DFT results

KNb3Se6 (P6_322, No. 182) was studied in r2SCAN, where its formation energy from the elements equals -1.16 eV atom⁻¹.
Ta2O5 (Pmmm, No. 47) was studied in r2SCAN, where its formation energy from the elements equals -2.98 eV atom⁻¹. Experiment gives Ta2O5 (phase not stated) a formation enthalpy of -2090 kJ/mol (298 K).
Within rev-vdW-DF2, ellisite (Tl3AsS3) (R3m) is found to have a formation energy from the elements of -0.34 eV atom⁻¹.
MnRuP (P4/nmm) was studied in r2SCAN+rVV10, where its formation energy from the elements equals -0.57 eV atom⁻¹.
Within PBE, GaPO4 (C222_1, No. 20) is found to have a formation energy from the elements of -2.10 eV atom⁻¹. Measurements on GaPO4 (trigonal, P3121) find a formation enthalpy of -1413 kJ/mol.
U2AsP (C2/c) was studied in r2SCAN+rVV10, where its formation energy from the elements equals -1.20 eV atom⁻¹.
Within r2SCAN, NaBiCd2F8 (I4/mmm) is found to have a formation energy from the elements of -2.62 eV atom⁻¹.
Within PBE, CuNiF6 (R-3, No. 148) is found to have a formation energy from the elements of -1.48 eV atom⁻¹.
ReMnB (Pnma, No. 62) was studied in r2SCAN, where its formation energy from the elements equals -0.25 eV atom⁻¹.
Within r2SCAN, LuGaF6 (Fm-3m, No. 225) is found to have a formation energy from the elements of -3.62 eV atom⁻¹.
ThCI (C2/m, No. 12) was studied in r2SCAN+rVV10, where its formation energy from the elements equals -1.03 eV atom⁻¹.
Lu2Sc2Co (Pbcm, No. 57) was studied in PBEsol, where its formation energy from the elements equals -0.15 eV atom⁻¹.
Within r2SCAN, KLa4BiSe8 (I-4, No. 82) is found to have a formation energy from the elements of -1.89 eV atom⁻¹.
Within r2SCAN+U, Cr(SeO4)F (C2/c, No. 15) is found to have a formation energy from the elements of -1.57 eV atom⁻¹.
Within r2SCAN+rVV10, TlSe (P6_3/mmc, No. 194) is found to have a formation energy from the elements of -0.33 eV atom⁻¹. Experiment gives TlSe (α, I4/mcm) a formation enthalpy of -61 kJ/mol (298.15 K, electrochemical cell).
Within HSEsol, K2HfCl6 (I4/m) is found to have a formation energy from the elements of -2.13 eV atom⁻¹. Measurements on K2HfCl6 (Fm-3m) find a formation enthalpy of -1957 kJ/mol (298 K).
Within r2SCAN+rVV10, Rb2MgSiS4 (Fddd, No. 70) is found to have a formation energy from the elements of -1.36 eV atom⁻¹.
VMoF6 (R3, No. 146) was studied in r2SCAN+U, where its formation energy from the elements equals -2.94 eV atom⁻¹.
CeTaO4 (P2/c) was studied in PBE, where its formation energy from the elements equals -3.16 eV atom⁻¹.
Within r2SCAN, BaSi5PN9 (Cm, No. 8) is found to have a formation energy from the elements of -1.24 eV atom⁻¹.
Within PBE, Li2Co5F12 (P-1, No. 2) is found to have a formation energy from the elements of -1.94 eV atom⁻¹.
Within r2SCAN, BaGe2 (P6_3mc, No. 186) is found to have a formation energy from the elements of -0.55 eV atom⁻¹.
Within r2SCAN, Cs3LiSi5 (P4mm, No. 99) is found to have a formation energy from the elements of -0.04 eV atom⁻¹.
Ca3Fe7O13 (Cm, No. 8) was studied in r2SCAN+U, where its formation energy from the elements equals -2.02 eV atom⁻¹.